Computed values

When the reaction C7H18NO3Si* + H* → C7H19NO3Si at a full inhibitor layer of (3-aminopropyl)triethoxysilane (bound by APTES + H* → SiC7H18NO2* + C2H6O; 1.7 per nm²) on amorphous HfO2 with 6.7 OH per nm² (1.19 nm² cell) is calculated with transition-state theory on HSE06-D3(BJ)//r²SCAN+rVV10 (remark: r2SCAN+rVV10 missed its lab check on layers' densities and losses; one patch of a glass that a learned potential made; the loss may only thin the layer; the reference surface relaxed to a lower form), the log10 of the net rate per site in s⁻¹ at 150 °C, for this reaction in the absence of competing ones is -25.3, the log10 of the net rate per site in s⁻¹ at 250 °C, for this reaction in the absence of competing ones is -16.1, the log10 of the net rate per site in s⁻¹ at 350 °C, for this reaction in the absence of competing ones is -9.9 and the log10 of the net rate per site in s⁻¹ at 450 °C, for this reaction in the absence of competing ones is -5.4.

When MoO2Cl2 adsorbed on a full inhibitor layer of pinacolborane (bound by HBpin + H* → BC6H12O2* + H2; 2.7 per nm²), less one molecule per cell, on amorphous Al2O3 with 7.2 OH per nm² (1.11 nm² cell) is calculated with transition-state theory on r²SCAN+rVV10 (remark: not checked against measurements; one patch of a glass that a learned potential made; the slab has a lower form; with estimated vibrations), the Ea(molecular desorption, 400 °C) in the Arrhenius rate law is 1.46 eV, the log10 A (s⁻¹), molecular desorption, 400 °C is 18.4, the log10 of the rate constant for non-dissociative desorption in s⁻¹ at 250 °C is 4.2, the log10 of the rate constant for non-dissociative desorption in s⁻¹ at 400 °C is 7.4 and the log10 of the rate constant for non-dissociative desorption in s⁻¹ at 550 °C is 9.4.

When the reaction [C4H9S]* + CoCp(CO)2 → [C4H9S]Co(C5H5)(CO)* + CO (CoCp(CO)2 = dicarbonyl(cyclopentadienyl)cobalt) at a full inhibitor layer of butanethiol (bound by BuSH → C4H9S* + ½ H2; 6.1 per nm²), less one molecule per cell, on bare Cu(111) (1.48 nm² cell) is calculated with r²SCAN+rVV10, the q_Bader of the reacting S atom at the transition state is -0.41 e, the q_Bader of the reacting Co atom at the transition state is 0.69 e and the q_Bader of the reacting C atom at the transition state is 0.80 e.

We ran r²SCAN+rVV10 on MoCl5 adsorbed on a full inhibitor layer of pinacolborane (bound by HBpin → BC6H12O2* + ½ H2; 2.7 per nm²), less one molecule per cell, on bare W(110) slab (1.48 nm² cell) (remark: not checked against measurements) and found that its adsorption energy of the intact molecule, negative when bound is -6.66 eV.

When the reaction Ru(tmm)(CO)3 → Ru(tmm)(CO)2* + CO (Ru(tmm)(CO)3 = tricarbonyl(trimethylenemethane)ruthenium) on a-MoO3 with 4.1 OH/nm² (Mo native oxide model) (1.46 nm² cell, gas at 10 Pa) is calculated with transition-state theory on optB88-vdW//r²SCAN+rVV10 (remark: r2SCAN+rVV10 missed its lab check on sticking probabilities; an approximate top, which may be no true saddle; its electronic state is in doubt; one patch of a glass that a learned potential made), the log10 of the net rate per site in s⁻¹ at 150 °C, for this reaction in the absence of competing ones is -6.1, the log10 of the net rate per site in s⁻¹ at 250 °C, for this reaction in the absence of competing ones is -4.9, the log10 of the net rate per site in s⁻¹ at 350 °C, for this reaction in the absence of competing ones is -4.0 and the log10 of the net rate per site in s⁻¹ at 450 °C, for this reaction in the absence of competing ones is -3.4.

When the reaction C2H2N3* + H2O → triazole + OH* at a full inhibitor layer of 1,2,4-triazole (bound by triazole + NH2* → C2H2N3* + NH3; 3.4 per nm²) on non-crystalline Si3N4 with 4.3 surface NH2 and 4.3 surface NH per square nanometer (1.16 nm² cell) is calculated with ωB97M-V//r²SCAN+rVV10 (remark: r2SCAN+rVV10 missed its lab check on layers' densities and losses; a higher saddle may lie on the way; a lower path may exist; its edge-sharing tetrahedra may be unusually reactive; one patch of a glass that a learned potential made; the slab has a lower form), the ETS − EIS, with the adsorbed state as initial state (IS) is 2.46 eV and the ΔE‡ relative to the separated reactants is 1.67 eV.

When the reaction Ru(CO)3(tmm·H)* + H2 → RuH(CO)3* + tmm·H2 on TiN(111), with a full layer of O in the places of the next N, and H on one O in three, carrying the product of O-H* + Ru(tmm)(CO)3 → O-Ru(CO)3(tmm·H)* (0.93 nm² cell) is calculated with r²SCAN+rVV10 (remark: not checked against measurements; the precursor's own reaction is doubtful; the reference surface relaxed to a lower form), the overall reaction energy, separated reactants to separated products is 0.98 eV and the ΔEr for non-interacting reactants going to non-interacting products, with the surface annealed is -0.09 eV.

We ran r²SCAN+rVV10 on the reaction Ru(cymene)(chd) → Ru(chd)* + cymene* (Ru(cymene)(chd) = (1,3-cyclohexadiene)(p-cymene)ruthenium) on bare Pt(111) slab (1.07 nm² cell) (remark: this method missed its lab check on barriers; from a constrained structure, not a true saddle; its electronic state is in doubt) and found that its ΔE‡ relative to the separated reactants is -2.86 eV.

We ran transition-state theory on ωB97M-V//r²SCAN+rVV10 on the reaction O-H* + Ru(EtCp)2 → O-Ru(EtCp)* + EtCpH (Ru(EtCp)2 = bis(ethylcyclopentadienyl)ruthenium) at a full inhibitor layer of (tert-butyl)(dimethylamino)dimethylsilane (bound by SiMe2(tBu)(NMe2) + H* → SiC6H15* + C2H7N; 2.1 per nm²), less one molecule per cell, on amorphous SiO2 with 4.1 OH per nm² (1.45 nm² cell, gas at 10 Pa) (remark: not checked against measurements; one patch of a glass that a learned potential made; the slab has a lower form; with estimated vibrations) and found that its Arrhenius activation energy of the gaseous product's desorption step, 250 °C is 0.81 eV and its log10 of the first-order rate constant for desorption of the gaseous product in s⁻¹ at 250 °C is 12.7.

When HfCl4 adsorbed on a full inhibitor layer of (dimethylamino)dimethyl(3,3,3-trifluoropropyl)silane (bound by SiMe2(C2H4CF3)(NMe2) → SiC7H15NF3* + ½ H2; 1.9 per nm²), less one molecule per cell, on bare Ru(0001) slab (1.57 nm² cell, gas at 10 Pa) is calculated with transition-state theory on optB88-vdW//r²SCAN+rVV10 (remark: not checked against measurements; with estimated vibrations), the log10(equilibrium coverage) of the molecularly adsorbed species at 250 °C, as a fraction of sites and with reactions neglected is 0.0.

When the reaction O-H* + Ru(tmm)(CO)3 → O-Ru(CO)3(tmm·H)* (Ru(tmm)(CO)3 = tricarbonyl(trimethylenemethane)ruthenium) on Si0.5Ge0.5(100) with OH on the Si end and H on the Ge end of each dimer, placed on alternate sides of the row (1.22 nm² cell, gas at 10 Pa) is calculated with transition-state theory on r²SCAN+rVV10 (remark: this method missed its lab check on sticking probabilities; a lower path may exist; one random arrangement of the alloy; the product can fall back, so it assumes a further step that takes 1 s; the saddle covers only part of the step; the saddle may be that of another motion), the log10 of the net rate per site in s⁻¹ at 150 °C, for this reaction in the absence of competing ones is -7.1, the log10 of the net rate per site in s⁻¹ at 250 °C, for this reaction in the absence of competing ones is -8.3, the log10 of the net rate per site in s⁻¹ at 350 °C, for this reaction in the absence of competing ones is -9.3 and the log10 of the net rate per site in s⁻¹ at 450 °C, for this reaction in the absence of competing ones is -10.0.

We ran ωB97M-V//r²SCAN+rVV10 on the reaction Si-H* + HfCp(NMe2)3 → Si-Hf(C5H5)(NMe2)2* + HNMe2 (HfCp(NMe2)3 = (cyclopentadienyl)tris(dimethylamido)hafnium) on Si(110) covered by a monolayer of hydrogen (one atom bound to each uppermost Si) (1.25 nm² cell) (remark: not checked against measurements) and found that its overall reaction energy, separated reactants to separated products is 0.04 eV.